Within r2SCAN ΔSCF on r2SCAN+rVV10 geometries, a surface Hf atom (bonded to 4 O, and to Cl of the adsorbate; 0.5 Å below the adsorbate-free surface's top heavy atom) beside reacted MoO2Cl2 (split into ClMoO2 (on Hf and O) and Cl (on Hf)) on HfO2(001) (monoclinic, clean surface) (coverage 0.95 × 10¹⁴ cm⁻²) (remark: its lab check passed, but had no case like this; the surface is metastable, as it has a lower form; other products may be lower; less sure for a transition metal in a compound) is found to have a core-level Hf 4f7/2 binding-energy shift (relative to the substrate's own line) of 0.17 eV, an initial-state part of the Hf 4f7/2 shift (relative to the substrate's own line) of 0.04 eV and a final-state (screening) part of the Hf 4f7/2 shift (relative to the substrate's own line) of 0.13 eV.
Within HSE06 ΔSCF on r2SCAN+rVV10 geometries, a Hf atom (in C4H12HfO4; bonded to 4 O, and to O of the surface) of reacted Hf(OMe)4 (split into C3H9HfO3 (on O) and CH3O (on Si)) on amorphous SiO2 with 4.1 F per nm² (coverage 0.69 per nm²) (remark: not checked against measurements; one small patch, and a learned potential made the glass; the surface is metastable, as it has a lower form; other products may be lower; less sure for a transition metal in a compound) is found to have a core-level Hf 4f7/2 binding-energy shift (relative to Hf bonded to 4 O in gaseous Hf(OMe)4) of 0.47 eV.